DFT results

With r2SCAN, we obtain for CaMgZn2Ga2 (P-3m1) a magnitude of the Mg quadrupole coupling constant of 0.665 MHz, a highest Mg NQR frequency of 0.200 MHz, an electric field gradient (EFG) Vzz at zinc nuclei of 5.89 ×10²¹ V/m², an EFG asymmetry (Zn) of 0.00, a magnitude of the Zn quadrupole coupling constant of 17.4 MHz and a highest Zn NQR frequency of 5.22 MHz.
With r2SCAN, we obtain for Ir2RuCo (I4/mmm) a magnitude of the Ru quadrupole coupling constant of 11.3 MHz and a highest Ru NQR frequency of 3.38 MHz.
Calculations on CuGaSe2 (P3m1) with r2SCAN yield a magnitude of the Ga quadrupole coupling constant of 28.6 MHz and a highest Ga NQR frequency of 14.3 MHz.
With r2SCAN, we obtain for CuPtSc (Cmcm) a magnitude of the Cu quadrupole coupling constant of 16.5 MHz and a highest Cu NQR frequency of 8.28 MHz.
With r2SCAN+rVV10, we obtain for BiCaRbCl6 (P-31c) a magnitude of the Ca quadrupole coupling constant of 0.268 MHz, a highest Ca NQR frequency of 0.057 MHz, an electric field gradient (EFG) Vzz at bismuth nuclei of 0.97 ×10²¹ V/m², an EFG asymmetry (Bi) of 0.00, a magnitude of the Bi quadrupole coupling constant of 9.90 MHz and a highest Bi NQR frequency of 1.65 MHz.
Calculations on CaLaRh2As2 (Imm2) with r2SCAN yield a magnitude of the La quadrupole coupling constant of 12.5 MHz and a highest La NQR frequency of 2.68 MHz.
Calculations on TaAsPCl13 (Cmc2_1) with r2SCAN+rVV10 yield a magnitude of the As quadrupole coupling constant of 132 MHz, a highest As NQR frequency of 66.0 MHz, an electric field gradient (EFG) Vzz at phosphorus nuclei of -0.31 ×10²¹ V/m² and an EFG asymmetry (P) of 0.70.
With r2SCAN+rVV10, we obtain for CsLiPbSe2 (C2/m) a magnitude of the Li quadrupole coupling constant of 0.044 MHz, a highest Li NQR frequency of 0.025 MHz, an electric field gradient (EFG) Vzz at lead nuclei of -24.7 ×10²¹ V/m² and an EFG asymmetry (Pb) of 0.26.
Calculations on C2H2CaO4 (calcium formate) (P4_32_12) with r2SCAN+rVV10 yield a magnitude of the H quadrupole coupling constant of 0.172 MHz, a highest H NQR frequency of 0.130 MHz, an electric field gradient (EFG) Vzz at carbon nuclei of 4.29 ×10²¹ V/m² and an EFG asymmetry (C) of 0.46.
Calculations on ThK2Cl6 (P2_1/c) with r2SCAN+rVV10 yield a magnitude of the Th quadrupole coupling constant of 398 MHz and a highest Th NQR frequency of 108 MHz.
With r2SCAN, we obtain for Ba2SrP2O8 (R-3m) a magnitude of the Sr quadrupole coupling constant of 63.0 MHz, a highest Sr NQR frequency of 10.5 MHz, an electric field gradient (EFG) Vzz at phosphorus nuclei of -1.03 ×10²¹ V/m² and an EFG asymmetry (P) of 0.00.
With r2SCAN, we obtain for ScZr2AlN (P4/mmm) a magnitude of the Zr quadrupole coupling constant of 72.0 MHz, a highest Zr NQR frequency of 21.0 MHz, an electric field gradient (EFG) Vzz at aluminum nuclei of -0.29 ×10²¹ V/m², an EFG asymmetry (Al) of 0.00, a magnitude of the Al quadrupole coupling constant of 1.04 MHz and a highest Al NQR frequency of 0.313 MHz.
Calculations on ScZrGe2 (P2/c) with r2SCAN yield a magnitude of the Zr quadrupole coupling constant of 4.20 MHz and a highest Zr NQR frequency of 1.22 MHz.
Calculations on Co9Nb2Hf (R-3m) with r2SCAN yield a magnitude of the Nb quadrupole coupling constant of 42.2 MHz and a highest Nb NQR frequency of 7.04 MHz.
With r2SCAN, we obtain for InAu8Ge2 (C2/m) a magnitude of the Ge quadrupole coupling constant of 13.8 MHz and a highest Ge NQR frequency of 2.26 MHz.
With r2SCAN, we obtain for GaAgRhBa2 (P4/nmm) a magnitude of the Ga quadrupole coupling constant of 6.93 MHz and a highest Ga NQR frequency of 3.47 MHz.